With PBEsol+DMFT, we obtain for CoNi<sub>3</sub>Mn<sub>2</sub> in P3m1 a largest lasting moment of a d shell in the paramagnet of 2.857 μB and a largest instantaneous moment of a d shell of 3.224 μB.

Calculations on Hf<sub>2</sub>Pd in I4/mmm with PBEsol+DMFT yield a largest lasting moment of a d shell in the paramagnet of 0.028 μB, a largest instantaneous moment of a d shell of 0.806 μB and a mass enhancement of the quasiparticles of 1.007.

With PBEsol+DMFT, we obtain for Ba<sub>2</sub>NiAgAs<sub>2</sub> in P-6m2 a largest lasting moment of a d shell in the paramagnet of 0.518 μB, a largest instantaneous moment of a d shell of 0.998 μB and a mass enhancement of the quasiparticles of 2.579.

Calculations on CoNi<sub>2</sub> in I4/mmm with PBEsol+DMFT yield a largest lasting moment of a d shell in the paramagnet of 1.100 μB, a largest instantaneous moment of a d shell of 1.693 μB and a mass enhancement of the quasiparticles of 2.480.

With PBEsol+DMFT, we obtain for Ti<sub>3</sub>ZnAl<sub>3</sub>Si<sub>2</sub> in P-62m (on the lattice of Sc3ZnAl3Si2) a largest lasting moment of a d shell in the paramagnet of 0.313 μB, a largest instantaneous moment of a d shell of 1.699 μB and a mass enhancement of the quasiparticles of 1.284.

With PBEsol+DMFT, we obtain for Ba<sub>2</sub>RuN<sub>2</sub> in I4/mmm a largest lasting moment of a d shell in the paramagnet of 0.000 μB and a largest instantaneous moment of a d shell of 1.332 μB.

Calculations on Ti<sub>2</sub>WAl<sub>3</sub> in Cmmm with PBEsol+DMFT yield a largest lasting moment of a d shell in the paramagnet of 0.177 μB, a largest instantaneous moment of a d shell of 1.624 μB and a mass enhancement of the quasiparticles of 1.132.

With PBEsol+DMFT, we obtain for TiGaSi in Cmcm a largest lasting moment of a d shell in the paramagnet of 0.127 μB, a largest instantaneous moment of a d shell of 1.635 μB and a mass enhancement of the quasiparticles of 1.125.

With PBEsol+DMFT, we obtain for VCuAu<sub>2</sub> in I-4m2 (remark: not the ground state) a largest lasting moment of a d shell in the paramagnet of 2.916 μB and a largest instantaneous moment of a d shell of 3.196 μB.

With PBEsol+DMFT, we obtain for Ti<sub>2</sub>TaSn in Cmcm a largest lasting moment of a d shell in the paramagnet of 0.178 μB, a largest instantaneous moment of a d shell of 1.644 μB and a mass enhancement of the quasiparticles of 1.153.

With PBEsol+DMFT, we obtain for rhodium(III) bromide (RhBr<sub>3</sub>) in C2/m a largest lasting moment of a d shell in the paramagnet of 0.000 μB and a largest instantaneous moment of a d shell of 1.132 μB.

With PBEsol+DMFT, we obtain for Nb<sub>3</sub>CrC<sub>4</sub> in Pm-3m a largest lasting moment of a d shell in the paramagnet of 1.720 μB and a largest instantaneous moment of a d shell of 2.476 μB.

With PBEsol+DMFT, we obtain for Mg2NiN2 in C2/m a largest lasting moment of a d shell in the paramagnet of 0.058 μB, a largest instantaneous moment of a d shell of 1.053 μB and a mass enhancement of the quasiparticles of 1.261.

With PBEsol+DMFT, we obtain for Cr<sub>2</sub>Pt<sub>4</sub>NiPd in I4/mmm a largest lasting moment of a d shell in the paramagnet of 3.530 μB and a largest instantaneous moment of a d shell of 3.772 μB.

Calculations on MnRh<sub>2</sub>Al<sub>3</sub> in P4/mmm with PBEsol+DMFT yield a largest lasting moment of a d shell in the paramagnet of 1.886 μB, a largest instantaneous moment of a d shell of 2.530 μB and a mass enhancement of the quasiparticles of 3.603.

With PBEsol+DMFT, we obtain for MgRuAl in Pmmm a largest lasting moment of a d shell in the paramagnet of 0.221 μB, a largest instantaneous moment of a d shell of 1.343 μB and a mass enhancement of the quasiparticles of 1.367.

With PBEsol+DMFT, we obtain for cubic Laves phase NbCr<sub>2</sub> a largest lasting moment of a d shell in the paramagnet of 0.244 μB, a largest instantaneous moment of a d shell of 2.008 μB and a mass enhancement of the quasiparticles of 1.262.

Calculations on Fe<sub>4</sub>Al<sub>3</sub>GaGe<sub>4</sub> in I4mm with PBEsol+DMFT yield a largest lasting moment of a d shell in the paramagnet of 0.260 μB, a largest instantaneous moment of a d shell of 1.669 μB and a mass enhancement of the quasiparticles of 1.344.

With PBEsol+DMFT, we obtain for Ta2Co in I4/mcm (+2% biaxial strain in the (110) plane, other dimensions held) a largest lasting moment of a d shell in the paramagnet of 0.100 μB, a largest instantaneous moment of a d shell of 1.446 μB and a mass enhancement of the quasiparticles of 1.081.

With PBEsol+DMFT, we obtain for ZrCo<sub>2</sub>In in Immm a largest lasting moment of a d shell in the paramagnet of 0.523 μB, a largest instantaneous moment of a d shell of 1.484 μB and a mass enhancement of the quasiparticles of 2.090.

Calculations on Ni2InSn in P63/mmc with PBEsol+DMFT yield a largest lasting moment of a d shell in the paramagnet of 0.009 μB, a largest instantaneous moment of a d shell of 0.947 μB and a mass enhancement of the quasiparticles of 1.224.

Calculations on V<sub>2</sub>MoS<sub>5</sub>Te in P3m1 (on the lattice of W2MoS5Te) with PBEsol+DMFT yield a largest lasting moment of a d shell in the paramagnet of 0.746 μB, a largest instantaneous moment of a d shell of 1.947 μB and a mass enhancement of the quasiparticles of 1.644.

Calculations on W<sub>2</sub>CrSe<sub>4</sub>Te<sub>2</sub> in P3m1 (-2.4% uniaxial strain along [0001]) with PBEsol+DMFT (remark: not the ground state) yield a largest lasting moment of a d shell in the paramagnet of 0.174 μB and a largest instantaneous moment of a d shell of 2.125 μB.

With PBEsol+DMFT, we obtain for Ni<sub>2</sub>RhAl in P4/mmm a largest lasting moment of a d shell in the paramagnet of 0.207 μB, a largest instantaneous moment of a d shell of 1.141 μB and a mass enhancement of the quasiparticles of 1.671.

With PBEsol+DMFT, we obtain for A15 Nb3Pt in Pm-3n a largest lasting moment of a d shell in the paramagnet of 0.164 μB, a largest instantaneous moment of a d shell of 1.738 μB and a mass enhancement of the quasiparticles of 1.129.

Calculations on CrAlSe<sub>3</sub> in Cmc2<sub>1</sub> with PBEsol+DMFT yield a largest lasting moment of a d shell in the paramagnet of 3.258 μB and a largest instantaneous moment of a d shell of 3.453 μB.

Calculations on FeRuB<sub>2</sub> in Imm2 with PBEsol+DMFT yield a largest lasting moment of a d shell in the paramagnet of 0.293 μB, a largest instantaneous moment of a d shell of 1.725 μB and a mass enhancement of the quasiparticles of 1.392.

With PBEsol+DMFT, we obtain for MoOBr<sub>2</sub>I<sub>2</sub> in C2/m (+0.75% biaxial strain in the (001) plane) a largest lasting moment of a d shell in the paramagnet of 0.191 μB, a largest instantaneous moment of a d shell of 1.725 μB and a mass enhancement of the quasiparticles of 1.091.

Calculations on MnAl<sub>3</sub> in Pm-3m (at 12 GPa) with PBEsol+DMFT yield a largest lasting moment of a d shell in the paramagnet of 1.797 μB and a largest instantaneous moment of a d shell of 2.416 μB.

Calculations on Mg4Co3PtSb4 in P-43m with PBEsol+DMFT yield a largest lasting moment of a d shell in the paramagnet of 0.397 μB, a largest instantaneous moment of a d shell of 1.381 μB and a mass enhancement of the quasiparticles of 1.545.

With PBEsol+DMFT, we obtain for ZrV<sub>2</sub>S<sub>5</sub>Se in Cm a largest lasting moment of a d shell in the paramagnet of 0.709 μB, a largest instantaneous moment of a d shell of 1.890 μB and a mass enhancement of the quasiparticles of 1.591.

Calculations on V4SnB2Se in P-6m2 (on the lattice of V4SnC2Se) with PBEsol+DMFT yield a largest lasting moment of a d shell in the paramagnet of 0.175 μB, a largest instantaneous moment of a d shell of 1.834 μB and a mass enhancement of the quasiparticles of 1.258.